One impact of a neutral 50 eV Ar atom on hydrogen-terminated silicon (100) in the 2×1 reconstruction (one H at each end of every dimer) (along the normal, straight-in line passing 0.35 Å from H (z = +1.4 Å) and 0.28 Å from Si (z = 0), z from the top, slab at 0 K, depth convention positive below the host's highest atom) was studied in r2SCAN molecular dynamics (remark: one trajectory, not a mean), where its kinetic energy of the projectile (at 23.9 fs) equals 16.01 eV, its kinetic energy of the projectile (at 34.4 fs) equals 3.17 eV, its kinetic energy of the projectile (at 97.6 fs) equals 1.16 eV, its kinetic energy of the projectile (at 192.2 fs) equals 1.09 eV, its kinetic energy of the projectile (at 242.8 fs) equals 1.47 eV and its kinetic energy of the projectile (at 311 fs) equals 1.70 eV.
BP (F-43m) with Ge on 6.25% of the B sites (2.7×10²¹ cm⁻³) (periodic array of neutral dopants, at the undoped r2SCAN lattice, no spin-orbit coupling) was studied in DFT-r2SCAN (remark: not checked against measurements), where its band velocity relative to the undoped band's (corrected for the array's band folding, at the Fermi surface) equals 1.01, its spectral weight kept by the unfolded band (at the Fermi surface) equals 89 %, its share of the band on Ge (at the Fermi surface) equals 8.1 % and its share of the band on the replaced atom before doping (at the Fermi surface) equals 2.3 %.
an interfacial O-vacancy–NH complex at the HfO2/Si(001) heterojunction (0.3 Å deep in a-HfO2 from interface 1 (top (001) surface of Si)) was studied in DFT-HSE06 (remark: one site in one model; the defect moves or rebonds away from this site; a nearby site is lower; not checked against measurements), where its binding energy (positive if bound) relative to a free NH radical (charge 0 before and after) equals 5.75 eV and its binding energy (positive if bound) relative to a free NH radical (Fermi level at the CBM of Si) equals 5.75 eV.
Within HSE06-D3(BJ)//r2SCAN+rVV10, the etch step (*O)2SiF2 + CF2(g) → (*O)SiF2-CF2-*O (CF2 inserting into the Si-O back bond; once the site has reacted with 1 HF) on a-SiO2 with F at an areal density of 4.1 × 10¹⁴ cm⁻² (reactant geometry around one Si of the site: r(Si-F) = 1.56, 1.57 Å, r(Si-O) = 1.60, 1.60 Å, the 1.60 Å bond dissociates, in-plane cell area 1.45 nm²) (remark: not checked against measurements; an adsorbed atom ends beneath the surface; one patch of a glass that a learned potential made; one site of one small amorphous model; the surface is metastable, as it has a lower form) is found to have a reaction energy (from the separated reactants to the product, at the best site found) of -1.03 eV.